Simulation summary

InGaZnO$_{4}$ (indium gallium zinc oxide) in P2/m, no. 10, Sn$_{\mathrm{Ga}}$–Zn$_{\mathrm{Ga}}$ pair, Ga/Zn row ordering, q = 0; r²SCAN; q$_{Bader}$(O) for one atom 1.3 Å from the defect center: -1.29 e; q$_{Bader}$(O) for one atom 1.5 Å from the defect center: -1.29 e; q$_{Bader}$(Zn) for one atom 1.6 Å from the defect center: 1.33 e; ⟨q$_{Bader}$⟩ over 2 O atoms at 2.7 Å from the defect centre: -1.29 e; ⟨q$_{Bader}$⟩ over 2 O atoms at 2.8 Å from the defect centre: -1.30 e; ⟨q$_{Bader}$⟩ over 4 Zn atoms at 2.9 Å from the defect centre: 1.33 e
0.5 ML O(3-fold hollow)/Mo(110)-(2×1), O atom (in OH; bonded to H, and to 3 Mo of the surface; one of 2 alike) of reacted H2O2 (split into 2 × OH (on Mo)), adsorption density 0.89 nm⁻²; r²SCAN on r²SCAN+rVV10 geometries (remark: other products may be lower); ground-state q$_{Bader}$(O): -1.27 e; net Bader charge of the core-ionized oxygen atom, core-hole charge included: -0.89 e; screening electrons gained by the adsorbate with the core hole (Bader count, which overstates charge transfer): 0.45
monoclinic HfO2 in P21/c, Nb on Hf's site, charge +1, atom: O with 1 Nb at 1.93 Å and 2 Hf at 2.13 to 2.21 Å, 1.9 Å from the defect; r²SCAN; O Bader charge q (ground state): -1.22 e; shift in the QTAIM atomic charge of O from its value in the defect-free crystal: 0.07 e
tetragonal strontium titanium trioxide in I4/mcm, no. 140, La$_{\mathrm{Sr}}$, defect charge of +1; r²SCAN; q$_{Bader}$(O) for one atom 4.8 Å from the defect center: -1.30 e
hydroxylated MgO(111), with 13.1 bridging OH per nm², surface O atom (bonded to H and 3 Mg, and to Hf of the adsorbate; 0.2 Å above the adsorbate-free surface's top heavy atom; one of 2 alike) beside the adsorbed product of the step O-H* + Hf(NMe2)4 → O-Hf(NMe2)3* + HNMe2, coverage 1.09 per nm²; r²SCAN on r²SCAN+rVV10 geometries (remark: the product may have lower forms); ground-state q$_{Bader}$(O): -1.46 e; net Bader charge of the core-ionized oxygen atom, core-hole charge included: -0.93 e; full span of initial-state O 1s XPS shifts within the set of like atoms (highest − lowest): 0.11 eV
bixbyite In2O3 in Ia-3, interstitial F next to interstitial H, charge 0; r²SCAN; q$_{Bader}$(O) for one atom 3.7 Å from the defect center: -1.29 e; q$_{Bader}$(O) for one atom 3.9 Å from the defect center: -1.27 e; q$_{Bader}$(In) for one atom 4.0 Å from the defect center: 1.97 e; q$_{Bader}$(In) for one atom 4.1 Å from the defect center: 1.92 e; q$_{Bader}$(O) for one atom 4.9 Å from the defect center: -1.28 e; q$_{Bader}$(In) for one atom 5.9 Å from the defect center: 1.94 e
ordered Hf$_{0.5}$Zr$_{0.5}$O$_{2}$ in Pc, no. 7, F$_{\mathrm{O}}$, polar orthorhombic phase, alternating Hf/Zr (001) layers, charge state +1, O site coordinated by 2 Hf (2.04–2.13 Å) and 1 Zr (2.17 Å); r²SCAN; q$_{Bader}$(O) for one atom 3.7 Å from the defect center: -1.33 e; q$_{Bader}$(O) for one atom 4.2 Å from the defect center: -1.33 e; ⟨q$_{Bader}$⟩ over 2 O atoms at 4.3 Å from the defect centre: -1.33 e
W(110) (clean surface), O atom (in C5MoO5; bonded to C; one of 3 alike) of the adsorbed product of the step Mo(CO)6 → Mo(CO)5* + CO*, adsorption density 0.88 nm⁻²; r²SCAN on r²SCAN+rVV10 geometries (remark: the product may have lower forms); ground-state q$_{Bader}$(O): -1.13 e; full span of initial-state O 1s XPS shifts within the set of like atoms (highest − lowest): 0.31 eV